Computed values

[r²SCAN] tetragonal Ba3Sr9Al4O16F4 in P422, at 300 K: κph = 2.0 W/mK, lattice thermal conductivity without isotope scattering = 2.0 W/mK, lattice thermal conductivity κL for 100 nm grains = 1.7 W/mK, phonon thermal diffusivity Dph = 0.87 mm²/s, ρc_v = 2.33 MJ/(m³ K), specific-heat-weighted anharmonic phonon linewidth in percent of frequency = 3.1
[r2SCAN with spin–orbit coupling] rhombohedral Ca2BiSbO6 in R3, p-type transport: Seebeck coefficient S at T = 600 K and doping concentration 1e+18 cm⁻³ = 771 μV/K, Seebeck coefficient S at T = 600 K and doping concentration 1e+19 cm⁻³ = 573 μV/K, Seebeck coefficient S at T = 600 K and doping concentration 1e+20 cm⁻³ = 374 μV/K, Seebeck coefficient S at T = 600 K and doping concentration 1e+21 cm⁻³ = 175 μV/K